Computed values

Q: What does DFT (r2SCAN) give for an In atom (bonded to 6 O; 3.89 Å from the defect) at an O vacancy (charge +2; the missing O was bonded to 2 In and 1 Zn; nearest metals In at 2.2 Å, In at 2.4 Å, Zn at 2.6 Å, Zn at 3.7 Å and Zn at 3.7 Å) in reduced-density amorphous InGaZnO$_4$ (ρ = 5.53 g cm⁻³) (remark: not checked against measurements; a learned potential made the glass; without the cell's charged background, about 0.2 eV higher per unit of positive charge; with the core hole its sign may differ)?
A: The initial-state contribution to the In 1s binding energy shift from the average over In atoms in the defect-free film is 0.34 eV and the ΔE$_B$(In 1s, initial state) with respect to the same site in the defect-free cell is -0.01 eV.

Task: estimate the DFT (r2SCAN) result for an In atom (bonded to 6 O; 3.61 Å from the defect) at an O vacancy holding one H (charge +1; as H on metal; the missing O was bonded to 2 In, 1 Ga and 1 Zn; nearest metals In at 2.1 Å, Ga at 2.1 Å, In at 2.2 Å, Zn at 2.4 Å and Zn at 3.4 Å) in amorphous In-Ga-Zn-O (In:Ga:Zn = 4:1:1) (remark: not checked against measurements; a learned potential made the glass; without the cell's charged background, about 0.2 eV higher per unit of positive charge; with the core hole its sign may differ).
Answer: initial-state contribution to the In 1s binding energy shift from the average over In atoms in the defect-free film 0.45 eV and ΔE$_B$(In 1s, initial state) with respect to the same site in the defect-free cell 0.30 eV

Task: estimate the DFT (r2SCAN) result for an In atom (bonded to 4 O; to 5 O without the defect; 3.07 Å from the defect) at an O vacancy holding one H (charge +1; as H on metal; the missing O was bonded to 4 In; nearest metals In at 2.2 Å, In at 2.2 Å, In at 2.5 Å, In at 3.1 Å and Zn at 3.4 Å) in amorphous In-Ga-Zn-O (In:Ga:Zn = 10:1:1) (remark: not checked against measurements; a learned potential made the glass; without the cell's charged background, about 0.2 eV higher per unit of positive charge; with the core hole its sign may differ).
Answer: initial-state contribution to the In 1s binding energy shift from the average over In atoms in the defect-free film 0.46 eV and ΔE$_B$(In 1s, initial state) with respect to the same site in the defect-free cell 0.10 eV

Q: What does DFT (r2SCAN) give for an In atom (bonded to 5 O; to 6 O without the defect; 2.29 Å from the defect) at an O vacancy (charge +2; the missing O was bonded to 3 In and 1 Zn; nearest metals In at 2.3 Å, In at 2.3 Å, Zn at 2.6 Å, In at 2.6 Å and In at 3.7 Å) in amorphous In-Ga-Zn oxide (In:Ga:Zn = 5:1:3) (remark: not checked against measurements; a learned potential made the glass; without the cell's charged background, about 0.2 eV higher per unit of positive charge; with the core hole its sign may differ)?
A: The initial-state contribution to the In 1s binding energy shift from the average over In atoms in the defect-free film is 0.41 eV and the ΔE$_B$(In 1s, initial state) with respect to the same site in the defect-free cell is 0.41 eV.

Task: estimate the DFT (r2SCAN) result for an In atom (bonded to 5 O; to 6 O without the defect; 2.46 Å from the defect) at an O vacancy holding one H (charge +1; as H on metal; the missing O was bonded to 2 In and 2 Ga; nearest metals Ga at 1.8 Å, Ga at 2.1 Å, In at 2.5 Å, In at 2.5 Å and Zn at 3.2 Å) in amorphous In-Ga-Zn-O (In:Ga:Zn = 4:2:3) (remark: not checked against measurements; a learned potential made the glass; without the cell's charged background, about 0.2 eV higher per unit of positive charge; with the core hole its sign may differ).
Answer: initial-state contribution to the In 1s binding energy shift from the average over In atoms in the defect-free film -0.13 eV and ΔE$_B$(In 1s, initial state) with respect to the same site in the defect-free cell 0.03 eV

Q: What does DFT (r2SCAN) give for an In atom (bonded to 6 O; 3.50 Å from the defect) at an O vacancy holding one H (charge +1; as H on metal; the missing O was bonded to 1 In, 1 Ga and 2 Zn; nearest metals In at 1.9 Å, Zn at 2.0 Å, Zn at 2.1 Å, Ga at 2.2 Å and Ga at 3.6 Å) in amorphous In-Ga-Zn-O (In:Ga:Zn = 2:1:1) (remark: not checked against measurements; a learned potential made the glass; without the cell's charged background, about 0.2 eV higher per unit of positive charge; with the core hole its sign may differ)?
A: The initial-state contribution to the In 1s binding energy shift from the average over In atoms in the defect-free film is 0.17 eV and the ΔE$_B$(In 1s, initial state) with respect to the same site in the defect-free cell is -0.04 eV.

Task: estimate the DFT (r2SCAN) result for an In atom (bonded to 5 O and 1 H; to 5 O without the defect; 1.87 Å from the defect) at interstitial H (charge -1; as H on metal; nearest metals In at 1.9 Å, In at 1.9 Å, In at 2.7 Å, In at 2.7 Å and In at 3.4 Å) in amorphous In$_2$O$_3$ (a-In$_2$O$_3$) (remark: not checked against measurements; a learned potential made the glass; usually not the lowest form at this charge; includes a lasting rearrangement of the glass; without the cell's charged background, about 0.2 eV higher per unit of positive charge; with the core hole its sign may differ).
Answer: initial-state contribution to the In 1s binding energy shift from the average over In atoms in the defect-free film 0.56 eV and ΔE$_B$(In 1s, initial state) with respect to the same site in the defect-free cell 0.31 eV

Task: estimate the DFT (r2SCAN) result for an In atom (bonded to 7 O; 3.96 Å from the defect) at an O vacancy (charge 0; the missing O was bonded to 1 In and 2 Ga; nearest metals Ga at 1.4 Å, Ga at 1.6 Å, In at 2.6 Å, In at 3.8 Å and In at 3.9 Å) in amorphous In-Ga-O with In:Ga = 1:1 (remark: not checked against measurements; a learned potential made the glass; with the core hole its sign may differ).
Answer: initial-state contribution to the In 1s binding energy shift from the average over In atoms in the defect-free film 0.03 eV and ΔE$_B$(In 1s, initial state) with respect to the same site in the defect-free cell -0.19 eV

Q: What does DFT (r2SCAN) give for an In atom (bonded to 4 O and 1 H; to 5 O without the defect; 1.82 Å from the defect) at an O vacancy holding one H (charge +1; as H on metal; the missing O was bonded to 3 In and 1 Zn; nearest metals Zn at 1.9 Å, In at 2.2 Å, In at 2.3 Å, In at 2.7 Å and Zn at 3.6 Å) in amorphous In-Ga-Zn-O (In:Ga:Zn = 1:1:2) (remark: not checked against measurements; a learned potential made the glass; includes a lasting rearrangement of the glass; without the cell's charged background, about 0.2 eV higher per unit of positive charge; with the core hole its sign may differ)?
A: The initial-state contribution to the In 1s binding energy shift from the average over In atoms in the defect-free film is 0.46 eV and the ΔE$_B$(In 1s, initial state) with respect to the same site in the defect-free cell is 0.25 eV.

Q: What does DFT (r2SCAN) give for an In atom (bonded to 5 O and 1 H; to 6 O without the defect; 2.31 Å from the defect) at an O vacancy holding one H (charge +1; as H on metal; the missing O was bonded to 4 In; nearest metals In at 2.1 Å, In at 2.3 Å, In at 2.3 Å, In at 2.5 Å and Ga at 3.5 Å) in amorphous In-Ga-Zn-O (In:Ga:Zn = 3:1:2) (remark: not checked against measurements; a learned potential made the glass; without the cell's charged background, about 0.2 eV higher per unit of positive charge; with the core hole its sign may differ)?
A: The initial-state contribution to the In 1s binding energy shift from the average over In atoms in the defect-free film is 0.41 eV and the ΔE$_B$(In 1s, initial state) with respect to the same site in the defect-free cell is 0.43 eV.

Q: What does DFT (r2SCAN) give for an In atom (bonded to 6 O; 2.65 Å from the defect) at interstitial H (charge +1; as a hydroxyl; nearest metals Zn at 2.5 Å, In at 2.7 Å, Zn at 2.7 Å, In at 2.8 Å and Zn at 2.8 Å) in amorphous In-Ga-Zn-O (In:Ga:Zn = 3:1:1) (remark: not checked against measurements; a learned potential made the glass; without the cell's charged background, about 0.2 eV higher per unit of positive charge; with the core hole its sign may differ)?
A: The initial-state contribution to the In 1s binding energy shift from the average over In atoms in the defect-free film is -0.62 eV and the ΔE$_B$(In 1s, initial state) with respect to the same site in the defect-free cell is -0.11 eV.